Calculated properties

With PBEsol+U, we obtain for trigonal ZnCd₃Te₄ (space group P3m1) a theoretical band gap of 0.62 eV.
Calculations on orthorhombic Ba₂Cl₅ (space group Ibam) with SOGGA yield an atomic volume of 26.5 Å^3/atom.
Calculations on Ca3Ga2O6 (space group I4/mmm) (at 9 GPa) with r2SCAN+D3(BJ)-ATM yield a total (electronic + ionic) dielectric constant of 21.5.
Calculations on Ba2O5I (space group C2) with DFT (r2SCAN) yield an atomic volume of 21.1 Å^3/atom.
Calculations on trigonal HfZr₄Se₁₀ (space group P3̄m1) (under uniaxial strain of +1% in the [112̄0] direction) with PBE0-1/3 yield a theoretical direct gap Eg,dir of 2.857 eV.
Calculations on tetragonal ZnNbPt₂ (space group P4/mmm) (lattice parameters set to MgNbPt₂ values) with hybrid DFT (HSE06) (remark: doubtful) yield an average electron speed at the Fermi level of 7.925 10⁵ m/s.
With MN12-SX, we obtain for cubic TaCr₂ (space group Fd3̄m) (under uniaxial strain of -2% in the [111] direction) a theoretical band gap of 0.00 eV.
Calculations on CsPdBr3 (space group C2/m) (+4.5% biaxial strain in the (100) plane) with optB88-vdW yield an energy difference ΔE with respect to the unstrained lattice of 6.206 meV/atom and a mean in-plane stress (negative in compression) of 0.595 GPa.
With vdW-DF2, we obtain for tetragonal Cd₂SSe (space group I4₁/amd) (2 GPa) an atomic volume of 23.7 Å^3/atom.
With hybrid DFT (HSE06), we obtain for rhombohedral Ge₂Bi₂S₅ (space group R3m) a theoretical direct gap Eg,dir of 0.321 eV.
With DFT (r2SCAN), we obtain for cubic CoSnSb (space group F4̄3m) an average DOS within approximately ±0.2 eV of the Fermi level of 0.480 states/eV per atom and an average electron speed at the Fermi level of 4.749 10⁵ m/s.
Calculations on tetragonal GeSiC₂ (space group P4̄m2) (10 GPa) with DFT-PBEsol yield an atomic volume of 10.6 Å^3/atom.
Calculations on cubic perovskite BaNbO₃ (space group Pm3̄m) (10 GPa) with SCAN yield an average DOS within approximately ±0.2 eV of the Fermi level of 0.234 states/eV per atom.
With hybrid DFT (HSE06), we obtain for defect stannite zinc thiogallate a max. Γ phonon freq. (computed cell) of 365.8 cm^-1.
Calculations on Mg3Ni2Pd4Sb3 (space group Imm2) with GAM yield an average DOS within approximately ±0.4 eV of the Fermi level of 0.386 states/eV per atom and a ΔH_mix relative to MgPd₂Sb (Fm3̄m) and MgNi₂Sb (Fm3̄m) of 28.27 meV/atom.
With DFT (r2SCAN), we obtain for MnAu5 (space group P-62m) a length of lattice vector a of 5.000 Å, a c-axis length of 4.778 Å, a crystal density of 16.69 g/cm³, a mean nearest-neighbour (NN) spacing of 2.858 Å, a minimum first-shell coordination distance d_min of Mn of 2.887 Å and a longest Mn–neighbour distance in the first coordination sphere of 2.894 Å.
With DFT-PBEsol, we obtain for tetragonal NaCuC₂ (space group P4/mmm) a G_VRH of 23.01 GPa, a Young's modulus E in the Hill approximation of 59.23 GPa, a C11 of 42.09 GPa, a C12 of 14.38 GPa and a C13 of 3.13 GPa.
With DFT (r2SCAN), we obtain for tetragonal AlB₄N₅ (space group I4̄m2) (under uniaxial strain of -1% in the [110] direction) an atomic volume of 6.7 Å^3/atom.
With hybrid DFT (HSE06), we obtain for tetragonal CaSc₂Ni₃ (space group P4/mmm) a ΔHf of -0.33 eV atom⁻¹.
With rVV10, we obtain for ZrWSe2Te2 (space group P-6m2) a mean nearest-neighbour (NN) spacing of 2.776 Å.
Calculations on trigonal CaMg₂Sb₂ (space group P3̄m1) with PET-OMAD-S (machine-learned potential) yield a G_VRH of 26.56 GPa, a Young's modulus E in the Hill approximation of 65.18 GPa, a C11 of 78.44 GPa, a C12 of 27.06 GPa, a C13 of 21.19 GPa and a C33 of 65.10 GPa.
With DFT-PBEsol, we obtain for monoclinic MgZn₃Se₂Te₂ (space group C2) a mean clamped-ion dielectric constant of 7.458 and a zero-frequency electronic refractive index (directional average) of 2.731.
Calculations on monoclinic WMo₂S₄Te₂ (space group Cm) (under uniaxial strain of +1% in the [010] direction) with r2SCAN+D3(BJ) (remark: without LO-TO splitting) yield an ω_max(Γ) of 429 cm^-1.
Calculations on orthorhombic HfV₃C₂N₂ (space group Pmmm) with DFT (r2SCAN) yield a ΔHf of -0.96 eV atom⁻¹.
Calculations on tetragonal Sn₂PbSi (space group I4̄2d) (under uniaxial strain of -1% in the [110] direction) with MACE-MPA-0 (machine-learned potential) yield a wavenumber of the lowest-lying optical phonon at the Brillouin zone centre (negative if imaginary) of 22.82 cm^-1.
Calculations on orthorhombic Cs₂Pb₂I₄ClBr (space group Amm2) with B3LYP (remark: doubtful: it includes the strain energy of another functional's geometry) yield a ΔH_mix relative to Cs₂Pb₂Cl₅Br (Amm2) and Cs₂Pb₂I₅Br (Amm2) of 7.991 meV/atom.
Calculations on rhombohedral SrAsH (space group R3m) with DFT-PBEsol (remark: without LO-TO splitting) yield an ω_max(Γ) of 1867 cm^-1.
With PET-OMAD-S (machine-learned potential), we obtain for InAl7N5AsP2 (space group Pm) (+1% uniaxial strain along [010]) (remark: without LO-TO splitting) an ω_max(Γ) of 717 cm^-1.
With hybrid DFT (HSE06), we obtain for tetragonal Hf₃ZrC₂N₂ (space group P4mm) (lattice parameters set to Hf₃TiC₂N₂ values) a theoretical band gap of 0.00 eV.
With DFT-PBEsol, we obtain for orthorhombic Mg₃CdO₄ (space group Pmmm) (under uniaxial strain of +1.5% in the [100] direction) an energy difference ΔE with respect to the unstrained lattice of 1.717 meV/atom and an applied uniaxial stress (σ > 0 for tension) of 3.482 GPa.
With DFT-PBEsol, we obtain for trigonal SnGe₇Pb₄ (space group P3m1) a G_VRH of 19.01 GPa, a Young's modulus E in the Hill approximation of 50.07 GPa, a C11 of 69.13 GPa, a C12 of 32.20 GPa, a C13 of 31.24 GPa and a C33 of 84.15 GPa.
With vdW-DF, we obtain for orthorhombic sodium bismuth titanate (space group Pmm2) (remark: doubtful: it includes the strain energy of another functional's geometry) a ΔHf of -2.69 eV atom⁻¹.